Calculated properties

crystal, space group, system, expt., functional, remark, result
SnZr2La, Cmcm, -, -, PBEsol, without LO-TO splitting, highest-frequency Γ mode without LO–TO splitting 203 cm-1
MnPbNa2Cl6, R3, "neutral point defect Mn_Cl (site 2 of 2), 30 atoms per supercell, pure elements as reference", -, PET-OMat-S (machine-learned potential), -, formation energy E_f 5.36 eV
Co7Ti4Ge3Si3, R3m, -, -, PBEsol, -, D(E) averaged from about 0.4 eV below to about 0.4 eV above EF 0.745 states/eV per atom
Zn3HgTe4(010) surface, Cm, 6.5-Å-thick slab, -, HSE06, -, E_vac − E_CBM 3.48 eV
Y3PtZn3Si2, -, "(10-10) film, about 12 Å thick (on the ordered crystal's own axes), with La for the outermost Y", -, r2SCAN, -, calculated energy gap 0.00 eV
PdN2O6, P21/c, "ultrathin sheet, 1L", -, r2SCAN+rVV10, -, average nearest-neighbor distance 1.329 Å; b-axis length 8.222 Å
Y3Mn3S8, R-3m, -, -, HSE06, not the ground state, highest spin moment of any atom 4.378 μB
CaSnF6, Fm-3m, "(001) surface, 8.4 Å film", -, WC, -, calculated energy gap 5.14 eV
YHBrI, P63mc, -, -, SCAN+rVV10, -, calculated largest spacing between adjacent energy levels near the Fermi level 3.496 eV; calculated energy separation between the highest filled and lowest empty states 3.496 eV
Ca2MnPt4Ga3, P-4m2, "neutral N interstitial, 30-atom cell, from the pure elements", -, HSE06, doubtful: it includes the strain energy of another functional's geometry, formation energy E_f 1.56 eV
CdZnSi2As4, I-4, -, -, SevenNet-l3i5 (machine-learned potential), -, formation enthalpy -0.16 eV atom⁻¹
PdPt2Te6(11-20) surface, P-31m, 10.5-Å-thick slab, -, HSE12s, -, calculated energy gap 0.00 eV
cinnabar-type mercury selenide, -, "point defect Ni_Hg, substitution level 1/12", undoped HgSe (F-43m): band gap 0.0 eV (zero-gap material), HSE06, -, calculated largest spacing between adjacent energy levels near the Fermi level 1.095 eV; calculated energy separation between the highest filled and lowest empty states 1.095 eV
ZrHfS3Te, P-3m1, "point defect Cl_S (site 3 of 3), substitution level 1/18", -, HSE06+D3(BJ), -, D(E) averaged from about 0.4 eV below to about 0.4 eV above EF 0.227 states/eV per atom
AgYMg4, Pmma, "point defect Zn_Mg (next to 2 Ag, 8 Mg and 2 Y), substitution level 1/16", -, PBEsol, -, D(E) averaged from about 0.4 eV below to about 0.4 eV above EF 0.492 states/eV per atom
CsNaPH, P3m1, -, -, PBEsol, -, cell volume per atom 26.2 Å³/atom
NaGeBiTe3, P3m1, "(11-20) surface, 6.5 Å film", -, HISS, -, IP 5.09 eV
HfSeHBr, R3m, "sheet, 1 layer", -, rVV10, -, formation enthalpy -1.10 eV atom⁻¹
RuIr3, R-3m, "(11-20) surface, 5.4 Å film", -, r2SCAN, -, work function 4.93 eV
SiSe2, P21/c, -, SiSe2 (phase not stated): band gap 2.4 eV, DD-r2SCANH, -, calculated largest spacing between adjacent energy levels near the Fermi level 3.774 eV; calculated energy separation between the highest filled and lowest empty states 3.774 eV
InCuPd4, C2/m, "point defect Li_Pd (next to 2 Cu, 3 In and 7 Pd), substitution level 1/24", -, PET-OMat-S (machine-learned potential), -, ΔE_sub -0.60 eV
Nb2ScBa3O9, P-3m1, -, -, HSE03, -, D(E) averaged from about 0.4 eV below to about 0.4 eV above EF 0.203 states/eV per atom
Mo8TaTi3(001) surface, Immm, 9.5-Å-thick slab, -, HSE06, doubtful: it includes the strain energy of another functional's geometry, surface formation energy 3.93 J m-2
AuPt2Hf, P4/mmm, -, -, PBEsol, -, cell volume per atom 16.8 Å³/atom